Computed values

## TaW$_{4}$Ru (P$\bar{3}$m1, No. 164)
BLYP results
average volume per atom: 17 Å3/atom

## Rh$_{2}$CuAl$_{5}$ (Pm, No. 6)
MACE-MPA-0 (machine-learned potential) results
average volume per atom: 14 Å3/atom